| Compound | Space group | Case | Method | Remark | Result |
|---|---|---|---|---|---|
| AlP (space group F-43m) doped with 7.6×10²⁰ cm⁻³ S occupying 3.12% of the P sublattice | - | periodically doped with neutral impurities, r2SCAN cell parameters from before doping, excluding SOC | HSE06 on r2SCAN geometries | not checked against measurements | Fermi energy above the conduction band edge for jellium doping of the pure host to the same electron density 0.369 eV |
| α-Ga<sub>2</sub>O<sub>3</sub> | - | Ni interstitial, defect charge +2, spin moment 2 μ<sub>B</sub>, concentration 1·10²⁰ cm⁻³, RTA solution at T = 300 K, neglecting scattering by free electrons and holes | r2SCAN + T-matrix and Boltzmann transport | this method missed its lab check on dopants that give free carriers; the defect's scattering is probably a little low; leaves out scattering by the defect's spin or reorientation | 50% accumulation frequency of the lattice thermal conductivity 2.3 THz; phonon mean free path Λ corresponding to a normalized cumulative thermal conductivity of 50% 70 nm |
| model 2 of the a-HfO<sub>2</sub>/a-SiO<sub>2</sub> interface with a nearby oxygen vacancy | - | 2.6 Å into the amorphous HfO2 from interface 1, total charge 0, reaction: the O vacancy + H2 → 2 H on its cations | HISS | one path at one site in one model; the products have a lower arrangement; not checked against measurements | activation energy of the reverse reaction 2.60 eV; ΔE<sub>rxn</sub> -1.94 eV |
| In-Ga-O in the amorphous phase (In:Ga at. ratio 1:5) | - | O atom (bonded to 3 Ga; 1.81 Å from the defect) at interstitial H (charge -1; as a hydroxyl; nearest metals Ga at 2.4 Å, Ga at 2.5 Å, Ga at 2.5 Å, Ga at 2.7 Å and Ga at 2.8 Å) | r²SCAN | not checked against measurements; a learned potential made the glass; metals trap two of the electrons, and in HSE06 such forms are almost never as stable as charge +1; without the cell's charged background, about 0.2 eV higher per unit of positive charge; with the core hole its sign may differ | ΔE<sub>B</sub>(O 1s, initial state) with respect to the pristine-film O average -0.18 eV; ΔE<sub>B</sub>(O 1s, initial state) with respect to the same site in the defect-free cell 0.08 eV |
| Al on Si's site with added H near the interface of nitrided SiO2 on the polar faces of 4H-SiC | - | 5.8 Å from interface 1 into the 4H-SiC, Si-face (0001) 4H-SiC in contact with nitrided SiO<sub>2</sub> | TASK | one site in one model; the same calculation in HSE06 missed its lab check | (0/-2) charge transition level above the VBM of 4H-SiC 2.33 eV |
| Ni<sub>2</sub>Si | Pnma | Bi substitutional on Ni, most favorable crystallographically distinct site, rich conditions limited only by the pure elements or spontaneous vacancies, no other intermetallics or compounds included | optB86b-vdW on r2SCAN geometries | not checked against measurements | dissolution energy of Bi from bulk Bi (Ni-rich) 5.36 eV; dissolution energy of Bi from bulk Bi (Si-rich) 4.55 eV |
| bare AlN(10-10) | - | ordered monolayer of the phosphonic acid C12H11O3P (R-PO(OH)2 → RPO3H* + H*, R = biphenyl-4-yl, H* on a surface anion), 2.59 molecules per nm², 2 per cell | BEEF-vdW on rev-vdW-DF2 geometries | not checked against measurements; protons moved, so the layer isn't quite the equation's product | energy change per molecule on reaction of the gas with the uncoated surface (negative if energy is released) -6.59 eV |
| Ta | Im-3m | freestanding 2.96-nm-thick (111)-oriented thin film, number of atomic layers N = 31 | RPBE on rescaled r2SCAN geometries | functionals differ widely on its moments | density of states at the Fermi level 1.37 states/(eV atom) |
| interstitial H in amorphous In-Ge oxide (In:Ge = 5:1) | - | charge -1, with H bonded to Ge at 1.52 Å, and 2.24 Å from the nearest O | r²SCAN | a learned potential made the glass; this method's wavenumbers just missed their lab check | highest-frequency H vibrational mode (harmonic) 2186 cm^-1; Q<sub>B</sub>(H) -0.36 e |
| alpha-Al<sub>2</sub>O<sub>3</sub> | R-3c | complex formed by a C substitutional on O and a Ga substitutional on Al, q = +2 | r²SCAN | - | QTAIM charge of a single O atom 2.1 Å away from the defect centre -1.40 e; QTAIM charge of a single O atom 2.2 Å away from the defect centre -1.39 e; QTAIM charge of a single Al atom 2.4 Å away from the defect centre 2.49 e; avg. Bader charge (2 O sites, 2.4 Å from defect center) -1.59 e; QTAIM charge of a single O atom 2.5 Å away from the defect centre -1.61 e; avg. Bader charge (2 Al sites, 2.6 Å from defect center) 2.50 e |
| first transition state in the aqueous cleavage of the Ge-O bond of Ge(OH)3-OSiH3 (a cluster model of SiGe's oxide) by H3PO4 | - | 1 further explicit water, etchant at 1 mol/L, associative path; at this point: Ge-O forms | B3LYP-D4/C-PCM | - | interatomic distance r(Ge-O) for the bond to the departing group 1.784 angstrom; imaginary frequency magnitude 70 cm^-1; internuclear distance of the nascent Ge–O bond 2.519 angstrom; ∠(incoming group···central atom–leaving group) 177 ° |
| amorphous In-Zn oxide (In:Zn = 1:3) | - | O atom (bonded to 1 In and 3 Zn; 2.95 Å from the defect) at an O vacancy with one H 3.7 Å away (charge -1; as H on metal; the missing O was bonded to 4 Zn; the metals nearest to the vacant site are Zn at 1.3 Å, Zn at 1.7 Å, Zn at 1.7 Å, Zn at 2.8 Å and In at 3.3 Å) | r²SCAN | not checked against measurements; a learned potential made the glass; it may ionize in a larger cell; metals trap two of the electrons, and in HSE06 such forms are almost never as stable as charge +1; includes a lasting rearrangement of the glass; without the cell's charged background, about 0.2 eV higher per unit of positive charge; with the core hole its sign may differ | ΔE<sub>B</sub>(O 1s, initial state) with respect to the pristine-film O average -0.01 eV; ΔE<sub>B</sub>(O 1s, initial state) with respect to the same site in the defect-free cell -0.28 eV |